According to r²SCAN + T-matrix, potassium replacing carbon in 4H-silicon carbide in P63mc (4H, C(h) site, charge state +1, 2 unpaired electrons) (remark: not checked against measurements; the defect's scattering is probably a little low; a charged defect's resonance can depend on the cell's size; leaves out scattering by the defect's spin or reorientation) has a lowest resonance frequency of phonon scattering from scattering phase shifts, sharp and broad resonances alike of 4.0 THz.
According to HSE06 (partly with r²SCAN force constants) + T-matrix, carbon replacing indium in ZB indium arsenide (charge state +1) (remark: not checked against measurements; the defect's scattering is probably a little low; a charged defect's resonance can depend on the cell's size; from a small supercell, whose images affect the defect strongly) has a lowest resonance frequency of phonon scattering from scattering phase shifts, sharp and broad resonances alike of 2.7 THz.
At the HSE06 (partly with r²SCAN force constants) + T-matrix level, Ir on Al's site in alpha-Al2O3 in R-3c (neutral) (remark: not checked against measurements) shows a lowest resonance frequency of phonon scattering from scattering phase shifts, sharp and broad resonances alike of 4.8 THz.
At the HSE06 (partly with r²SCAN force constants) + T-matrix level, antimony replacing germanium in tetragonal germanium dioxide (charge state +1) (remark: not checked against measurements; the defect's scattering is probably a little low; a charged defect's resonance can depend on the cell's size) shows a lowest resonance frequency of phonon scattering from scattering phase shifts, sharp and broad resonances alike of 4.9 THz.